Simulation summary

According to r2SCAN, BaRu4Sn6 (space group I-42m) has a formation energy per atom of -0.25 eV/atom.
According to r2SCAN, interstitial Cl in Mn3C2 (space group R-3c) (remark: with the framework broken) has a binding energy Eb of one inserted Cl atom of -4.25 eV.
According to r2SCAN, ordered GeTe0.5Se0.5 (space group Cm) (no spin) has a crystal density of 5.63 g/cm3 and an atomization energy per atom of 3.23 eV/atom.
At the r2SCAN level, B at an interstitial site in AlGa6La2 (space group P-3m1) shows a binding energy Eb of one inserted B atom of -1.50 eV, a volume change on inserting one B atom of 12.8 Å³ and a M_tot(host cell + one B atom) − M_tot(host cell) of 0.00 μ_B.
At the r2SCAN level, Ta4Mo3Ir (space group Pmmm) shows a magnetization M of 0.00 μB/atom.
At the r2SCAN level, Cu73Si23 (space group P-6m2) (no spin) shows a volume of 11.6 Å³ per atom.
According to r2SCAN, a (221) slab of AlCdZr2 (space group P4/mmm) has a surface energy γ of 1.73 J m⁻².
According to r2SCAN, the (110) surface of ZrPd6Zn (space group P4/mmm) has a surface energy γ of 1.78 J m⁻².